Computed values

a fit to the RPA's screening (on r2SCAN's bands) predicts that Mg2CdZnSe4 (I-42m) has a screening wave vector of 1.17 Å⁻¹.